r2SCAN+rVV10 predicts that the band of the bend of CH bonded to two C and Ir (mixed with the rock of CH2 bonded to two C; the 8th highest in wavenumber of 8 such; one mode per cell) at the reacting site after the step O-H* + Ir(EtCp)(cod) → O-Ir(cod)* + EtCpH (cod = 1,5-cyclooctadiene) on α-cristobalite SiO₂(101) slab bearing 4.9 single silanols (≡Si-OH) per square nanometer of surface (lateral cell size 1.6 nm²) (remark: not checked against measurements; the product may have lower forms) has an infrared intensity per cell for polarization perpendicular to the surface of 11 km/mol.

rev-vdW-DF2 gives the band of the antisymmetric Ge-H stretch of GeH3 bonded to Si (2 modes per cell) at the reacting site after the step GeH4(g) → GeH3* + H* (at an adatom and the nearest rest atom (bare Si and bare Si)) on clean Si(111)(2×2) with adatoms (lateral cell size 1.5 nm²) (remark: not checked against measurements; the product may have lower forms) an infrared intensity per cell for polarization perpendicular to the surface of 0.6 km/mol.

PBEsol predicts that the band of the O-H stretch of hydrogen-bonded OH bonded to two Hf (3 modes per cell) at the reacting site before the step O-H* + MoO2Cl2 → O-MoO2Cl* + HCl on HfO₂(001) (monoclinic, hydroxylated, 7.6 bridging OH/nm²) (lateral cell size 1.1 nm²) (remark: not checked against measurements) has an infrared intensity per cell for polarization perpendicular to the surface of 7.7 km/mol.

PBEsol gives the band of the rock of CH3 bonded to N (mixed with the N-C stretch of CH2 bonded to C and N; rock of CH3 bonded to C; the higher in wavenumber of 2 such; one mode per cell) at the reacting site after the step N-Hf(NH2)(NEtMe)2* + NH3 → N-Hf(NH2)2(NEtMe)* + HNEtMe (earlier: Hf(NEtMe)4 binds at N-H and loses NEtMe as HNEtMe, then NH3 replaces the grafted group's NEtMe with NH2, releasing HNEtMe) on β-Si₃N₄(0001) with surface densities of 6.0 nm⁻² for NH₂ and 6.0 nm⁻² for NH (lateral cell size 1.5 nm²) (remark: not checked against measurements; the product may have lower forms) an infrared intensity per cell for polarization perpendicular to the surface of 8.8 km/mol.

rev-vdW-DF2 predicts that the band of the bend of OH bonded to two Zn (the higher in wavenumber of 2 such; one mode per cell) at the reacting site after the step O-H* + O-WF5* → (O)2WF4* + HF (earlier: WF6 binds at O-H and loses F as HF) on amorphous InGaZnO₄ with a surface OH density of 6.9 nm⁻² (lateral cell size 1.2 nm²) (remark: not checked against measurements; one small patch, and a learned potential made the glass; the product may have lower forms) has an infrared intensity per cell for polarization perpendicular to the surface of 1.9 km/mol.

rev-vdW-DF2 predicts that the band of the antisymmetric C-H stretch of CH3 bonded to N (mixed with the C-H stretch of CH3 bonded to N; the 3rd highest in wavenumber of 3 such; 2 modes per cell) at the reacting site after the step Hf(NMe2)4 → Hf(NMe2)3* + NMe2* on p(2×2)-O on Ru(0001) at a quarter monolayer in hcp hollows (lateral cell size 1.0 nm²) (remark: not checked against measurements; the product may have lower forms) has an infrared intensity per cell for polarization perpendicular to the surface of 1.3 km/mol.

PBEsol predicts that the band of the C-H stretch of CH3 bonded to three Mo (one mode per cell) at the reacting site after the step OMe* → O* + CH3* (earlier: OMe is adsorbed alone) on adsorbate-free Mo(110) (lateral cell size 1.1 nm²) (remark: not checked against measurements; the product may have lower forms) has an infrared intensity per cell for polarization perpendicular to the surface of 0.1 km/mol.

PBEsol predicts that the band of the bend of OH bonded to two Al (mixed with the rock of CH3 bonded to Al; the 2nd highest in wavenumber of 3 such; 2 modes per cell) at the reacting site after the step O-SiMe3* + Al2Me6 → O-Al2Me5* + SiMe4 (earlier: SiMe3(NMe2) binds at O-H and loses NMe2 as HNMe2) on α-Al₂O₃(0001) (hydroxylated, bridging OH: 15.3 nm⁻²) (lateral cell size 1.4 nm²) (remark: not checked against measurements; the product may have lower forms; less sure, as it couples to atoms that were held; rough, from few k-points) has an I_IR per cell (in-plane, x + y) of 130 km/mol.